Simulation summary

Q: What does RPBE give for the CoRh(11-20) surface in No. 187 (8.0 Å thin film)?
A: The density of states within about 0.2 eV of the Fermi energy is 1.327 states/eV per atom, the DOS spin polarization near EF is -33.99 % and the largest atomic spin magnetic moment is 2.091 μB.

Q: What does PBE+D3 give for a sheet of InGaSe2 in R3m (1 layer) (remark: doubtful)?
A: The electron affinity is 4.23 eV.

Task: estimate the DFT (PBE) result for TaCu in R-3m.
Answer: average volume per atom 15.7 A^3/atom

Q: What does r2SCAN meta-GGA give for CrSi4W in No. 12?
A: The density of states within about 0.2 eV of the Fermi energy is 0.086 states/eV per atom.